With r2SCAN+rVV10, we obtain for monoclinic C6H8NO3P in P2_1, monoclinic an effective electron mass at 5° to the a direction of 2.1 m_e, an effective electron mass in the b direction of 3.5 m_e and an effective electron mass at 5° to the ab-plane normal of 4.1 m_e.